Computed values

We ran PBE on costibite CoSbS and found that its formation enthalpy is -0.35 eV per atom. When RbSb4F13 in #87 is calculated with HSE06+D3, the computed Eg^dir is 6.26 eV, the D_calc is 4.58 g/cm³ and the energy relative to competing phases is 74 meV per atom. When LiNbWO6 in #146 is calculated with r²SCAN, of the electrons alone, at long wavelengths, the index of refraction (n) is 2.265 and the refractive index anisotropy (Δn) is 0.067. We ran HSE06 on LiBiO3 in R3c and found that its computed Eg^dir is 1.84 eV. In the lab, LiBiO3 (Pccn) shows a band gap of 1.63 eV. When ScFeP in Pnma is calculated with r2SCAN, the atomic volume is 14.4 Å³/atom. We ran r²SCAN+rVV10 on Ba2Cu2HfSe5 in #12 (remark: without LO-TO splitting) and found that its highest-frequency Γ mode without LO–TO splitting is 216 cm^-1. When BiPtI in Cmcm is calculated with r²SCAN+rVV10, the magnetic moment is 0.00 μB per atom. We ran HSE06 on K2Pd(CN)4 in #2 and found that its electronic dielectric constant is 2.13, its lowest zone-centre optical mode frequency is 57 cm^-1 and its maximum zone-center phonon frequency with LO-TO splitting is 2263 cm^-1. We ran r²SCAN+rVV10 on RbK2OI in P4/mmm and found that its magnetic moment is 0.00 μB per atom. We ran PBE, from the Fermi surface on NaCu4S3 in #63 and found that its mean free-carrier plasma frequency ωpl is 2.17 eV. We ran r²SCAN+D4 on HfBr2F2 in #139 and found that its D_calc is 4.72 g/cm³ and its energy relative to competing phases is 66 meV per atom. When cubic perovskite LiBaF3 is calculated with r2SCAN, the electronic dielectric constant is 2.50, the min. optical phonon freq. is 138 cm^-1 and the maximum zone-center phonon frequency with LO-TO splitting is 501 cm^-1. When La3ONS2 in #12 is calculated with DD-r²SCANH with spin-orbit coupling, the computed band gap is 3.39 eV. When Na12BeTe3F8 in #217 is calculated with r2SCAN, the atomic volume is 17.3 Å³/atom. We ran r2SCAN on CsKAs3 in #69 and found that its computed band gap is 0.50 eV. When MgAg5Zn4 in #20 is calculated with r2SCAN, the total solar absorptance of a smooth, flat surface is 25 %, the localised surface plasmon Q factor (−ε1/ε2) for 633 nm light is 0.76, the reflectance R at λ = 633 nm is 75 %, the T_vis (daylight, 10 nm thick film) is 16 %, the reflectivity difference ΔR between polarisations at λ = 633 nm is 4 points and the Ep,mid/Ep,max of the three principal plasma energies is 0.93.